First-principles data

[HSE06] Mg2Cd8S6TeSe3 [Pm]: formation enthalpy = -0.8 eV/atom
[r2SCAN+D3(BJ)] W4MoS7Se3 [Cm] (remark: doubtful): average electron effective mass = 0.60 m_e
[mBEEF] MgRh2Zn3 [P2_1/m] (remark: doubtful: it includes the strain energy of another functional's geometry): formation enthalpy = -0.4 eV/atom
[PET-MAD-S 1.6 (machine-learned potential)] InAu2Sb [P4/mmm], (110) slab, 5.6 Å thick: specific surface energy = 0.4 J m⁻²
[WC] ilmenite-type ZnTiO3 [R-3], Se substituting for Zn, 1 in 8 (remark: doubtful: it includes the strain energy of another functional's geometry): energy of substitution = 4.4 eV
[WC] Chevrel-phase Mo3Te4, P(Te) (3-fold site), 1-in-16 replacement (remark: doubtful: it includes the strain energy of another functional's geometry): energy of substitution = 0.7 eV
[vdW-DF] LaZrCu [Cmcm], (100) slab, 10.1 Å thick: work function φ = 2.7 eV
[r²SCAN] Sc3AsTe [P2_1/m], Bi(Sc) (12-fold site), 1-in-18 replacement: density of states within about 0.4 eV of the Fermi energy = 0.698 states/eV per atom
[PBEsol] Ti2W [I4/mmm], (110) surface, 11.3 Å film: density of states within about 0.2 eV of the Fermi energy = 1.692 states/eV per atom
[PBEsol] Pd3Te4 [C2/m], I(Te) (4-fold site), 1-in-16 replacement: energy of substitution = 0.2 eV
[MVS] Ti2PtAgAl2 [P-6m2]: density of states within about 0.2 eV of the Fermi energy = 0.804 states/eV per atom
[r²SCAN] VRh2Ga [P4/mmm], neutral v(Ga), 32-atom host supercell: mean radial displacement of the defect's first coordination shell (positive outward) = -0.023 Å, maximum host-atom displacement = 0.124 Å
[WC] Rb6BiAsS8 [P-43m] (remark: doubtful): hole effective mass mh* harmonically averaged over directions = 2.823 m_e
[r²SCAN] Ca2Zn2Bi3 [P-1], neutral Bi(i), 28-atom host supercell: maximum host-atom displacement = 1.222 Å
[r²SCAN] CoPdNi14 [Amm2]: unit-cell parameter a = 8.129 Å, lattice constant b = 4.983 Å, c-axis lattice parameter = 8.606 Å
[r2SCAN+D3(BJ)] Pt2AuAg3 [P-3m1], (0001) slab, 7.1 Å thick: specific surface energy = 1.5 J m⁻²